## H interstitial near the amorphous Al$_2$O$_3$/amorphous InGaZnO$_4$ interface, 0.5 Å deep in the amorphous InGaZnO$_4$ measured from interface #1, number of bonds: 1 to O for charge +1 e, 1 to Ga and 1 to Zn for charge -1 e
HSE results
remark: one site in one model; shallow levels aren't counted
stable charge across the gap of amorphous InGaZnO4: 1 e

## near-interface Sn_Ga in an a-HfO$_2$/a-InGaZnO$_4$ stack, a-InGaZnO$_4$ side of interface 1, d = 2.9 Å
HSE results
remark: one site in one model; shallow levels aren't counted
stable charge across the gap of amorphous InGaZnO4: 1 e

## oxygen vacancy (V_O) close to the interface between amorphous SiO$_2$ and amorphous InGaZnO$_4$, layer: amorphous SiO$_2$, distance from interface 2: 3.0 Å, bonded atoms: 2 Si
HISS results
remark: one site in one model; shallow levels aren't counted
stable charge across the gap of amorphous InGaZnO4: 2 e